First-principles data

Calculations on a Ga atom (neighbours O at 1.83, 1.84 and 1.89 Å; H at 1.65 Å; nearest metal Ga at 3.06 Å; 1.65 Å from the defect) at an O vacancy holding two H (charge 0; as two H on metals; the missing O was bonded to 1 In, 1 Ga and 2 Zn; nearest metals Ga at 1.9 Å, Zn at 2.1 Å, Zn at 3.1 Å, In at 3.3 Å and In at 3.4 Å) in non-crystalline InGaZnO4 formed by cooling at 270 kelvin per picosecond with DFT-r2SCAN (remark: such values missed their lab check; a learned potential made the glass; includes a lasting rearrangement of the glass) yield a quadrupole coupling C_Q of ⁷¹Ga of 25.3 MHz and a field-gradient asymmetry η of 0.46.
Calculations on a Ga atom (bonded to 5 O at 1.90 to 2.02 Å) in amorphous In-Ga-Zn oxide (In:Ga:Zn = 2:2:1) (defect-free, quenched sample 3) with HSE06 on r2SCAN geometries (remark: such values missed their lab check; a learned potential made the glass) yield a quadrupole coupling C_Q of ⁷¹Ga of 10.2 MHz.
With r2SCAN with semicore states, we obtain for a Ga atom (bonded to 5 O at 1.85 to 1.98 Å) in a-In–Ga–Zn–O with cation ratio In:Ga:Zn = 1:2:1 (quenched sample no. 3, free of defects) (remark: such values missed their lab check; a learned potential made the glass; the sign means little, as η is near 1) a quadrupole coupling C_Q of ⁷¹Ga of 13.1 MHz.
Calculations on a Ga atom (bonded to 5 O; 2.16 Å from the defect) at an O vacancy (charge +2; the missing O was bonded to 3 Ga; nearest metals Ga at 2.2 Å, Ga at 2.3 Å, Ga at 2.7 Å, Ga at 3.3 Å and Ga at 3.8 Å) in Ga2O3 in the amorphous phase with LAK on r2SCAN geometries (remark: such values missed their lab check; a learned potential made the glass; the sign means little, as η is near 1) yield a quadrupole coupling C_Q of ⁷¹Ga of 6.5 MHz.
Calculations on a Ga atom (bonded to 4 O; to 5 O without the defect; 2.07 Å from the defect) at an O vacancy (charge +2; the missing O was bonded to 3 Ga; nearest metals Ga at 2.0 Å, Ga at 2.1 Å, Ga at 2.5 Å, In at 3.0 Å and Ga at 3.3 Å) in amorphous oxide of In and Ga in the atomic ratio 1:5 with HSE06 on r2SCAN geometries (remark: such values missed their lab check; a learned potential made the glass) yield a quadrupole coupling C_Q of ⁷¹Ga of -23.7 MHz.
Calculations on a Ga atom (bonded to 5 O; 4.00 Å from the defect) at interstitial H (charge -1; as a hydroxyl; nearest metals Ga at 2.5 Å, In at 2.7 Å, Ga at 2.8 Å, In at 3.1 Å and Ga at 3.3 Å) in amorphous oxide of In and Ga in the atomic ratio 1:1 with DFT-r2SCAN (remark: such values missed their lab check; a learned potential made the glass; it may ionize in a larger cell; metals trap two of the electrons, and in HSE06 such forms are almost never as stable as charge +1; includes a lasting rearrangement of the glass) yield a quadrupole coupling C_Q of ⁷¹Ga of -8.3 MHz and a field-gradient asymmetry η of 0.39.
With HSE06 on r2SCAN geometries, we obtain for a Ga atom (bonded to 4 O at 1.84 to 1.87 Å) in amorphous oxide of In and Ga in the atomic ratio 1:2 (quenched sample no. 1, free of defects) (remark: such values missed their lab check; a learned potential made the glass) a quadrupole coupling C_Q of ⁷¹Ga of -20.0 MHz.
Calculations on a Ga atom (bonded to 4 O at 1.82 to 1.91 Å) in a-In–Ga–Zn–O with cation ratio In:Ga:Zn = 3:1:2 (quenched sample no. 1, free of defects) with r2SCAN with semicore states (remark: such values missed their lab check; a learned potential made the glass) yield a quadrupole coupling C_Q of ⁷¹Ga of 13.3 MHz.
With r2SCAN with semicore states, we obtain for a Ga atom (bonded to 4 O at 1.83 to 1.92 Å) in a-In–Ga–Zn–O with cation ratio In:Ga:Zn = 1:3:2 (quenched sample no. 4, free of defects) (remark: such values missed their lab check; a learned potential made the glass) a quadrupole coupling C_Q of ⁷¹Ga of 23.6 MHz.
With LAK on r2SCAN geometries, we obtain for a Ga atom (bonded to 3 O and 1 H; to 4 O without the defect; 1.76 Å from the defect) at an O vacancy holding one H (charge +1; as H on metal; the missing O was bonded to 2 Ga and 1 Zn; nearest metals Ga at 1.8 Å, Ga at 2.1 Å, Ga at 3.2 Å, Zn at 3.4 Å and Zn at 3.4 Å) in amorphous In-Ga-Zn oxide (In:Ga:Zn = 1:1:2) (remark: such values missed their lab check; a learned potential made the glass; includes a lasting rearrangement of the glass) a quadrupole coupling C_Q of ⁷¹Ga of 24.7 MHz.
With HSE06 on r2SCAN geometries, we obtain for a Ga atom (with a share of the trapped electrons; neighbours O at 1.89, 1.90 and 1.96 Å; nearest metal Zn at 2.52 Å; 1.57 Å from the defect) at an O vacancy (charge 0; the missing O was bonded to 1 Ga and 2 Zn; nearest metals Ga at 1.6 Å, Zn at 1.7 Å, Zn at 2.4 Å, Zn at 2.8 Å and Zn at 2.8 Å) in amorphous oxide of Ga and Zn in the atomic ratio 1:5 (remark: such values missed their lab check; a learned potential made the glass) a quadrupole coupling C_Q of ⁷¹Ga of -19.2 MHz and a field-gradient asymmetry η of 0.41.
With LAK on r2SCAN geometries, we obtain for a Ga atom (neighbours O at 1.85, 1.88, 1.89, 1.93 and 2.26 Å; nearest metal Ga at 3.08 Å; 3.48 Å from the defect) at interstitial H (charge +1; as a hydroxyl; nearest metals Ga at 2.3 Å, Ga at 2.4 Å, Zn at 2.4 Å, Ga at 2.7 Å and Ga at 2.8 Å) in amorphous oxide of Ga and Zn in the atomic ratio 5:1 (remark: such values missed their lab check; a learned potential made the glass; the sign means little, as η is near 1) a quadrupole coupling C_Q of ⁷¹Ga of 10.2 MHz and a field-gradient asymmetry η of 0.97.